DFT results

Formula, Case, Method, Remark, Result
the reaction CH3CH2I* → CH2CH2I* + H* on Ir(111) precovered with 1.9 (MeCp) per nm², 1.61 nm² cell, rev-vdW-DF2, this method missed its lab check on clean surfaces' barriers; further bonds break past the saddle, "forward barrier E_a,fwd, referenced to the adsorbed reactant 0.40 eV; E_a of the reverse step, with the products adsorbed apart as the reference 0.41 eV"
the reaction SiH2OCH(CH3)2* → CH3CH(CH3)O* + SiH2* on Si/Ti-terminated C54-TiSi2(131) (axes a < b < c), -, r²SCAN+rVV10//rev-vdW-DF2, the same calculation in rev-vdW-DF2 missed its lab check, "forward barrier E_a,fwd, referenced to the adsorbed reactant 0.27 eV"